{"formula": "Hg4SSe2Te", "sg": "P-4m2", "case": "on the lattice of Cd4SSe2Te", "xc": "HSE06", "remark": "doubtful: the k-mesh, or the interpolation on it, may be too coarse", "computed Eg^dir [eV]": 0.157}
{"formula": "AlInNa2S2Se2", "sg": "No. 5", "xc": "r²SCAN", "average distance between Se and its 4 nearest neighbours [angstrom]": 2.685, "average distance between S and its 4 nearest neighbours [angstrom]": 2.581}
{"formula": "ZnInGaSe2STe", "sg": "P1", "xc": "PBEsol", "harmonic mean of the directional hole effective masses [m_0]": 0.264, "G_VRH [GPa]": 20.45, "isotropic Young's modulus in the Voigt–Reuss–Hill (VRH) scheme [GPa]": 51.79, "highest Gamma-point phonon wavenumber of the calculated cell [cm^-1]": 315.0, "ΔH_mix relative to ZnInGaSe3Te (P1) and ZnInGaS3Te (P1) [meV per atom]": 1.644, "Hill-averaged Poisson ratio": 0.266}
{"formula": "HfOZr", "sg": "No. 156", "case": "sheared by +3.6% between the [0001] and [1-100] axes", "xc": "OFR2", "N(E) within ~0.2 eV of EF [states/eV per atom]": 0.271, "average electron speed at the Fermi level [10⁵ m/s]": 5.678}
{"formula": "C4MoTa2W", "sg": "No. 25", "xc": "r²SCAN", "electron-phonon coupling constant λ": 1.410, "electron mean free path λ (300 K) [nm]": 2.417}
{"formula": "MgPt2Ta", "sg": "No. 123", "xc": "r²SCAN", "300 K lattice-scattering resistivity in the basal plane [μΩ-cm]": 11.21, "ρc (phonon-limited, 300 K) [μΩ-cm]": 7.436, "electron-phonon coupling constant λ": 0.282, "electron mean free path λ (300 K) [nm]": 17.00}
{"formula": "HfSb2", "sg": "No. 129", "case": "sheared by +2.25% between the [110] and [001] axes", "xc": "PBEsol", "lowest ω_opt(Γ) (< 0 if imaginary) [cm^-1]": 56.97}
{"formula": "C4Ta2WZr", "sg": "No. 65", "case": "in the Ta2WTiC4 lattice", "xc": "r²SCAN", "N(E) within ~0.2 eV of EF [states/eV per atom]": 0.270}